First-principles data

HSE06 on r2SCAN geometries gives the 84 O atoms in amorphous 1:1:4 indium-gallium-zinc oxide (defect-free, melt-quenched sample 1) (remark: such values missed their lab check; a learned potential made the glass) a mean size of the quadrupole coupling C_Q of ¹⁷O (over all) of 3.24 MHz, a mean size of the quadrupole coupling C_Q of ¹⁷O (over the 26 bonded to 3 metals) of 4.73 MHz and a mean size of the quadrupole coupling C_Q of ¹⁷O (over the 58 bonded to 4 metals) of 2.57 MHz.
r2SCAN with semicore states predicts that the 90 O atoms in amorphous 1:1:2 indium-gallium-zinc oxide (defect-free, melt-quenched sample 2) (remark: such values missed their lab check; a learned potential made the glass) has a mean size of the quadrupole coupling C_Q of ¹⁷O (over all) of 3.50 MHz, a mean size of the quadrupole coupling C_Q of ¹⁷O (over the 41 bonded to 3 metals) of 4.67 MHz and a mean size of the quadrupole coupling C_Q of ¹⁷O (over the 49 bonded to 4 metals) of 2.52 MHz.
r2SCAN with semicore states predicts that the 99 O atoms in amorphous 2:1:1 indium-gallium-zinc oxide (defect-free, melt-quenched sample 5) (remark: such values missed their lab check; a learned potential made the glass) has a mean size of the quadrupole coupling C_Q of ¹⁷O (over all) of 3.79 MHz, a mean size of the quadrupole coupling C_Q of ¹⁷O (over the 56 bonded to 3 metals) of 4.79 MHz and a mean size of the quadrupole coupling C_Q of ¹⁷O (over the 42 bonded to 4 metals) of 2.41 MHz.
HSE06 on r2SCAN geometries gives the 108 O atoms in amorphous In-Ga oxide (In:Ga = 2:1) (defect-free, quenched sample 2) (remark: such values missed their lab check; a learned potential made the glass) a mean size of the quadrupole coupling C_Q of ¹⁷O (over all) of 3.53 MHz, a mean size of the quadrupole coupling C_Q of ¹⁷O (over the 45 bonded to 3 metals) of 4.86 MHz and a mean size of the quadrupole coupling C_Q of ¹⁷O (over the 61 bonded to 4 metals) of 2.62 MHz.
LAK on r2SCAN geometries gives the 96 O atoms in amorphous 5:1:3 indium-gallium-zinc oxide (defect-free, melt-quenched sample 4) (remark: such values missed their lab check; a learned potential made the glass) a mean size of the quadrupole coupling C_Q of ¹⁷O (over all) of 2.88 MHz, a mean size of the quadrupole coupling C_Q of ¹⁷O (over the 28 bonded to 3 metals) of 4.48 MHz and a mean size of the quadrupole coupling C_Q of ¹⁷O (over the 68 bonded to 4 metals) of 2.22 MHz.
LAK on r2SCAN geometries gives the 108 O atoms in amorphous indium-gallium oxide (1:1 In:Ga) (defect-free, melt-quenched sample 2) (remark: such values missed their lab check; a learned potential made the glass) a mean size of the quadrupole coupling C_Q of ¹⁷O (over all) of 3.77 MHz, a mean size of the quadrupole coupling C_Q of ¹⁷O (over the 64 bonded to 3 metals) of 4.63 MHz and a mean size of the quadrupole coupling C_Q of ¹⁷O (over the 44 bonded to 4 metals) of 2.52 MHz.
HSE06 on r2SCAN geometries predicts that the 96 O atoms in amorphous InGaZnO4 of low density (5.24 g/cm³) (defect-free, quenched sample 2) (remark: such values missed their lab check; a learned potential made the glass) has a mean size of the quadrupole coupling C_Q of ¹⁷O (over all) of 4.02 MHz, a mean size of the quadrupole coupling C_Q of ¹⁷O (over the 55 bonded to 3 metals) of 4.88 MHz and a mean size of the quadrupole coupling C_Q of ¹⁷O (over the 41 bonded to 4 metals) of 2.87 MHz.
r2SCAN with semicore states predicts that the 108 O atoms in amorphous Ga2O3 (defect-free, quenched sample 4) (remark: such values missed their lab check; a learned potential made the glass) has a mean size of the quadrupole coupling C_Q of ¹⁷O (over all) of 5.20 MHz, a mean size of the quadrupole coupling C_Q of ¹⁷O (over the 97 bonded to 3 metals) of 5.45 MHz and a mean size of the quadrupole coupling C_Q of ¹⁷O (over the 9 bonded to 4 metals) of 2.59 MHz.
r2SCAN with semicore states predicts that the 78 O atoms in amorphous indium-zinc oxide (1:5 In:Zn) (defect-free, melt-quenched sample 1) (remark: such values missed their lab check; a learned potential made the glass) has a mean size of the quadrupole coupling C_Q of ¹⁷O (over all) of 2.39 MHz, a mean size of the quadrupole coupling C_Q of ¹⁷O (over the 6 bonded to 3 metals) of 3.70 MHz, a mean size of the quadrupole coupling C_Q of ¹⁷O (over the 67 bonded to 4 metals) of 2.31 MHz and a mean size of the quadrupole coupling C_Q of ¹⁷O (over the 5 bonded to 5 metals) of 1.93 MHz.
HSE06 on r2SCAN geometries predicts that the 98 O atoms in amorphous 3:1:1 indium-gallium-zinc oxide (defect-free, melt-quenched sample 1) (remark: such values missed their lab check; a learned potential made the glass) has a mean size of the quadrupole coupling C_Q of ¹⁷O (over all) of 3.37 MHz, a mean size of the quadrupole coupling C_Q of ¹⁷O (over the 37 bonded to 3 metals) of 4.68 MHz and a mean size of the quadrupole coupling C_Q of ¹⁷O (over the 61 bonded to 4 metals) of 2.57 MHz.
LAK on r2SCAN geometries gives the 102 O atoms in amorphous indium-zinc oxide (5:1 In:Zn) (defect-free, melt-quenched sample 1) (remark: such values missed their lab check; a learned potential made the glass) a mean size of the quadrupole coupling C_Q of ¹⁷O (over all) of 2.82 MHz, a mean size of the quadrupole coupling C_Q of ¹⁷O (over the 26 bonded to 3 metals) of 4.46 MHz, a mean size of the quadrupole coupling C_Q of ¹⁷O (over the 71 bonded to 4 metals) of 2.31 MHz and a mean size of the quadrupole coupling C_Q of ¹⁷O (over the 5 bonded to 5 metals) of 1.59 MHz.
r2SCAN with semicore states gives the 108 O atoms in amorphous indium-gallium oxide (3:1 In:Ga) (defect-free, melt-quenched sample 3) (remark: such values missed their lab check; a learned potential made the glass) a mean size of the quadrupole coupling C_Q of ¹⁷O (over all) of 3.51 MHz, a mean size of the quadrupole coupling C_Q of ¹⁷O (over the 52 bonded to 3 metals) of 4.62 MHz and a mean size of the quadrupole coupling C_Q of ¹⁷O (over the 56 bonded to 4 metals) of 2.48 MHz.
HSE06 on r2SCAN geometries gives the 96 O atoms in amorphous 3:1:2 indium-gallium-zinc oxide (defect-free, melt-quenched sample 6) (remark: such values missed their lab check; a learned potential made the glass) a mean size of the quadrupole coupling C_Q of ¹⁷O (over all) of 3.09 MHz, a mean size of the quadrupole coupling C_Q of ¹⁷O (over the 27 bonded to 3 metals) of 4.61 MHz and a mean size of the quadrupole coupling C_Q of ¹⁷O (over the 67 bonded to 4 metals) of 2.50 MHz.
HSE06 on r2SCAN geometries gives amorphous 2:1:2 indium-gallium-zinc oxide (defect-free) (remark: such values missed their lab check; a learned potential made the glass) a mean size of the quadrupole coupling C_Q of ¹⁷O (mean over 4 quenched samples) of 3.32 MHz, a mean size of the quadrupole coupling C_Q of ¹⁷O (lowest of 4 quenched samples) of 3.18 MHz, a mean size of the quadrupole coupling C_Q of ¹⁷O (highest of 4 quenched samples) of 3.53 MHz, a scatter (1σ) of the mean size of the quadrupole coupling C_Q of ¹⁷O (over 4 quenched samples) of 0.15 MHz, a mean size of the quadrupole coupling C_Q of ⁶⁷Zn (mean over 4 quenched samples) of 22.2 MHz and a mean size of the quadrupole coupling C_Q of ⁶⁷Zn (lowest of 4 quenched samples) of 20.0 MHz.
HSE06 on r2SCAN geometries predicts that the 84 O atoms in amorphous indium-zinc oxide (1:2 In:Zn) (defect-free, melt-quenched sample 1) (remark: such values missed their lab check; a learned potential made the glass) has a mean size of the quadrupole coupling C_Q of ¹⁷O (over all) of 2.63 MHz, a mean size of the quadrupole coupling C_Q of ¹⁷O (over the 9 bonded to 3 metals) of 4.16 MHz, a mean size of the quadrupole coupling C_Q of ¹⁷O (over the 72 bonded to 4 metals) of 2.44 MHz and a mean size of the quadrupole coupling C_Q of ¹⁷O (over the 3 bonded to 5 metals) of 2.64 MHz.
HSE06 on r2SCAN geometries predicts that the 102 O atoms in amorphous 4:1:1 indium-gallium-zinc oxide (defect-free, melt-quenched sample 4) (remark: such values missed their lab check; a learned potential made the glass) has a mean size of the quadrupole coupling C_Q of ¹⁷O (over all) of 3.12 MHz, a mean size of the quadrupole coupling C_Q of ¹⁷O (over the 25 bonded to 3 metals) of 4.70 MHz and a mean size of the quadrupole coupling C_Q of ¹⁷O (over the 77 bonded to 4 metals) of 2.61 MHz.